{"compound": "indium phosphide (InP)", "system": "pair made of B on the In site and an interstitial H atom (B_In–Hᵢ), q = -1, C3v", "method": "DFT (r2SCAN)", "remark": "the defect has a further local mode, which wasn't calculated", "bond length B-H (at the defect, 64-site cell, one k-point) [Å]": 1.208, "net spin moment [μB]": 0}